Simulation summary

| Crystal | Symmetry | Functional | Result |
|---|---|---|---|
| FeSnP<sub>2</sub>O<sub>8</sub> | P2<sub>1</sub>/m, no. 11 | r2SCAN | net spin moment 0.00 Bohr magnetons per atom |
| HfCr<sub>6</sub>Ga<sub>6</sub> | Immm, no. 71 | PBE | maximum local spin moment 0.010 Bohr magnetons |